Calculated properties

Calculations on P-site Si (Si_{P}) (site 4 of 5) in In4Al2NP5 (Pm) (1 out of 10) with DFT (r2SCAN) (remark: doubtful: the moment doesn't fit the electron count, so bands are partly filled on this k-mesh) yield a total spin magnetic moment of the cell of 0.630 μ_B and a largest local spin magnetic moment μ_spin of 0.154 μ_B.
Calculations on the VMo2 (110) surface (Cmcm) (t_film = 12.0 Å) with DFT (LDA) (remark: doubtful: it includes the strain energy of another functional's geometry) yield a surface energy γ of 3.71 J m⁻².
With SCAN+rVV10, we obtain for a neutral O interstitial in Sn3GeO8 (Cm) (36-atom cell) a calculated largest gap near EF of 2.431 eV and a calculated gap between the highest occupied and lowest unoccupied levels of 2.431 eV.
With DFT-PBEsol, we obtain for BaTaNb3O6 (I4/mmm) a formation energy of -2.55 eV per atom.
Calculations on the Pd3Te2 (110) surface (Cmcm) (t_film = 11.1 Å) with DFT (LDA) (remark: doubtful) yield a density of states within about 0.2 eV of the Fermi energy of 0.507 states/eV per atom.
With HISS, we obtain for the Ga4AlSb5 (100) surface (I-4) (t_film = 14.5 Å) a calculated band gap Eg of 1.20 eV. As measured, Al0.2Ga0.8Sb (alloy, F-43m) has a band gap of 0.94 eV (300 K, cast ingot, p-type 8.6e17 to 2.8e18 cm-3, optical).
Calculations on the Pd2Ni (010) surface (Immm) (t_film = 9.2 Å) with DFT (r2SCAN) yield a surface energy γ of 1.89 J m⁻².
Calculations on the (11-20) surface of La2Pd2SiAs (P-6m2) (8.6 Å film) with optPBE-vdW (remark: doubtful: it includes the strain energy of another functional's geometry) yield a surface energy γ of 1.28 J m⁻².
Calculations on the SrMgZn (101) surface (P4/nmm) (t_film = 7.9 Å) with r2SCAN+rVV10+SOC yield a surface energy γ of 0.85 J m⁻².
With DFT (r2SCAN), we obtain for Zr3ZnIn2 (P4/mmm) a mean atomic volume of 20.7 A^3/atom.
Calculations on Al substituting for Zn in Sr5Mg4Zn (P4/mmm) (1 in 4) with hybrid DFT (HSE06) (remark: doubtful: it includes the strain energy of another functional's geometry) yield a substitution energy of -0.05 eV.
Calculations on NiAl5 (P-3m1) with MS0 yield a density of states within about 0.2 eV of the Fermi energy of 0.380 states/eV per atom.
Calculations on Sn3GeSi2 (I-4m2) with hybrid DFT (HSE06) yield a calculated band gap Eg of 0.83 eV.
With DFT (r2SCAN), we obtain for KRuS3 (R-3m) a bulk modulus K of 35 GPa.
Calculations on the BaMg2AuSi (100) surface (I4mm) (t_film = 6.8 Å) with HSEsol (remark: doubtful) yield a density of states within about 0.2 eV of the Fermi energy of 0.451 states/eV per atom.
With DFT-PBEsol, we obtain for the Ti2RhN (11-20) surface (R-3m) (t_film = 4.4 Å) a surface energy γ of 2.58 J m⁻².
With MACE-MPA-0 (machine-learned potential), we obtain for the neutral O interstitial (O_{i}) in L12 PtCu3 (32-site supercell, μ_Cu at the Cu-rich limit) a formation energy of 0.17 eV.
With DFT (LDA), we obtain for Ga2Al4N3As3 (P3m1) a density of states within about 0.4 eV of the Fermi energy of 0.088 states/eV per atom.
With SevenNet-0 (machine-learned potential), we obtain for LiCu3ZrSe4 (P-43m) a mean atomic volume of 22.3 A^3/atom.
With mBEEF, we obtain for a neutral P vacancy (V_{P}) (next to 4 Ga) in In2Ga3P3Sb2 (Cm) (30-atom simulation cell) a calculated gap between the highest occupied and lowest unoccupied levels of 0.000 eV.
With hybrid DFT (HSE06), we obtain for Pb3S2Se (C2/c) a calculated direct gap Eg,dir of 0.861 eV.
With BLYP+U, we obtain for the Ti2AlO5 (001) surface (Cmcm) (t_film = 9.7 Å) an electron affinity of 3.12 eV.
With PET-OMat-S (machine-learned potential), we obtain for the Au2Cu3InSn6 (11-20) surface (R-3) (t_film = 3.7 Å) a surface energy γ of 0.46 J m⁻².
With HSEsol, we obtain for the InGa2AsSb2 (010) surface (Cm) (t_film = 8.6 Å) an electron affinity of 3.69 eV.